{"compound": "C10H6Cl2N2S2", "space_group": "P-1", "system": "under 4 GPa pressure", "method": "PBEsol+D3(BJ)", "hole effective mass m_h* harmonically averaged over directions [m_0]": 4.040}
{"compound": "In3Al4AsBi6", "space_group": "R3m", "method": "HSE06", "calculated band gap E_g [eV]": 0.00}
{"compound": "Ag2CrO2", "space_group": "P-3m1", "system": "parallel (FM) spin order", "method": "PBEsol", "calculated band gap E_g [eV]": 0.00}
{"compound": "Li2SnF6", "space_group": "P321", "system": "+1% biaxial strain in the (10-10) plane", "method": "r²SCAN+D3(BJ)-ATM", "CBM effective mass [m_0]": 0.77}
{"compound": "Ca2PdPt5Al4", "space_group": "Cmmm", "method": "LDA", "atomic volume [Å^3/atom]": 17.0}
{"compound": "YPt4Ag", "space_group": "F-43m", "method": "HISS", "calculated band gap E_g [eV]": 0.00}
{"compound": "TiMn2Ga", "space_group": "Fm-3m", "method": "PBEsol", "remark": "doubtful", "calculated band gap E_g [eV]": 0.00}
{"compound": "Li6PO5Br", "space_group": "F-43m", "method": "HSE06+BSE", "binding energy of the lowest zero-momentum exciton [eV]": 0.850, "lowest optically allowed excitonic transition energy [eV]": 6.248, "n_BSE(589 nm)": 1.774}
{"compound": "Ga2CuAgO4", "space_group": "P-6m2", "method": "EV93", "remark": "doubtful", "hole effective mass m_h* harmonically averaged over directions [m_0]": 4.952}
{"compound": "Cu2TiTe3", "space_group": "P2_1/m", "method": "HSE06+D3(BJ)", "remark": "doubtful: it includes the strain energy of another functional's geometry", "ΔH_f [eV/atom]": -0.44}
{"compound": "Y2Al3Si2", "space_group": "C2/m", "method": "r2SCAN", "Debye temperature from elastic constants [K]": 524.7}
{"compound": "LiTiRhPb", "space_group": "F-43m", "system": "on the lattice of LiZrRhPb", "method": "optB88-vdW", "Hill shear modulus [GPa]": 19.47, "isotropic Young's modulus in the Voigt–Reuss–Hill (VRH) scheme [GPa]": 53.76, "c11 [GPa]": 100.5, "c12 [GPa]": 62.27, "c44 [GPa]": 19.71}
{"compound": "PbCa3S4", "space_group": "Cmmm", "method": "PET-OMat-S (machine-learned potential)", "Hill shear modulus [GPa]": 35.24, "isotropic Young's modulus in the Voigt–Reuss–Hill (VRH) scheme [GPa]": 87.02, "ν_VRH": 0.235, "speed of sound (longitudinal, polycrystalline) [km s⁻¹]": 5.123, "transverse elastic wave velocity in the polycrystal [km s⁻¹]": 3.016, "Debye temperature from elastic constants [K]": 343.0}
{"compound": "Ta2N", "space_group": "P-31m", "system": "biaxial ε_∥ = -0.75%, (0001) plane", "method": "r2SCAN", "cell parameter a [Å]": 5.250, "length of lattice vector c [Å]": 4.966, "theoretical density [g/cm³]": 15.80, "mean NN distance [Å]": 2.141, "distance from nitrogen to the closest atom in its first coordination shell [Å]": 2.137, "longest N–neighbour distance in the first coordination sphere [Å]": 2.155, "experimental value": "unstrained Ta2N (hexagonal, P63/mmc): density = 15600 kg/m³; unstrained Ta2N (β, P-31m): a = 5.285, c = 4.919 Å"}
{"compound": "Mg4Au3Ga", "space_group": "R-3m", "method": "BLYP", "density of states N(E) averaged over approximately E_F ± 0.2 eV [states/eV per atom]": 0.301}
{"compound": "L12 Mn3Ge", "method": "r2SCAN", "net magnetic moment μ [Bohr magnetons per atom]": 2.35, "experimental value": "Mn3Ge (D0_22, I4/mmm): saturation moment per atom = 0.23 μB (298 K, composition Mn3.4Ge)"}